compound & symmetry & system & method & remark & result \\
\hline
Ba$_2$SrFe$_3$O$_9$ & P-3m1 & - & r2SCAN+rVV10 & - & net magnetization 0.80 μ_B/atom \\
Pd$_6$SbTe$_2$ & I4mm & (001) biaxial strain, ε = -0.5% & PET-OMAD-S (machine-learned potential) & - & volume per atom 18.6 Å^3/atom \\
Bi$_2$O$_2$S & Pnnm & - & r2SCAN meta-GGA & - & volume per atom 18.1 Å^3/atom \\
SrMg$_2$NiF$_8$ & P2/m & spin spiral, turn angle 120° & rVV10+U & - & largest local magnetic moment (spin contribution) 1.769 μ_B; relative energy E$_{rel}$ (ferromagnetic start = 0) -0.437 meV per Ni atom \\
CCl$_3$F$_3$Ge & C2/m & - & BEEF-vdW & doubtful: it includes the strain energy of another functional's geometry & formation energy from the elements -1.30 eV per atom \\
V$_4$Cu & Fmmm & under 12 GPa & MACE-MPA-0 (machine-learned potential) & - & volume per atom 12.4 Å^3/atom \\
FeCoSi & Pnma & under 7.5 GPa & DFT (PBEsol) & - & net magnetization 0.19 μ_B/atom \\
Nb$_2$Pb & I4/mmm & - & PET-MAD-S 1.6 (machine-learned potential) & - & formation energy from the elements 0.15 eV per atom \\